- gas-phase dissociative electron attachment e⁻ + HfCp(OMe) → Hf(OMe) + Cp⁻: B2GP-PLYP-D3(BJ)//ωB97X-D3(BJ) (remark: not checked against measurements) thermochemical onset at 0 K 2.56 eV
- the gas-phase dissociative ionization e⁻ + IrOF → IrO + F⁺ + 2 e⁻: ωB97M-V//ωB97X-D3(BJ) (remark: not checked against measurements; a ground state's spin is unsure) thermochemical onset at 0 K 22.56 eV
- the gas-phase ion-pair formation e⁻ + GeMeF → GeMe⁺ + F⁻ + e⁻: r²SCAN-D4//ωB97X-D3(BJ) (remark: not checked against measurements) thermochemical onset at 0 K 9.27 eV
- gas-phase dissociative electron attachment e⁻ + Ti(MeCp)Cl3 → TiCl3⁻ + MeCp: ωB97M-V//ωB97X-D3(BJ) (remark: not checked against measurements) thermochemical onset at 0 K 0.80 eV
- the gas-phase ion-pair formation e⁻ + GaH2(SMe) → GaH2⁺ + SMe⁻ + e⁻: ωB97M-V//ωB97X-D3(BJ) (remark: not checked against measurements) thermochemical onset at 0 K 8.68 eV
- the gas-phase dissociative electron attachment e⁻ + ICl → I + Cl⁻: B2GP-PLYP-D3(BJ)//ωB97X-D3(BJ) (remark: not checked against measurements) thermochemical onset at 0 K -1.54 eV
- gas-phase dissociative electron attachment e⁻ + Nb(vinyl)F4 → Nb(vinyl)F3⁻ + F: B2GP-PLYP-D3(BJ)//ωB97X-D3(BJ) (remark: not checked against measurements; a ground state's spin is unsure) thermochemical onset at 0 K 4.22 eV
- gas-phase dissociative ionization e⁻ + StBu → tBu + S⁺ + 2 e⁻, parent molecule: tert-butanethiyl radical: CCSD(T)//ωB97X-D3(BJ) (remark: not checked against measurements) thermochemical onset at 0 K 13.19 eV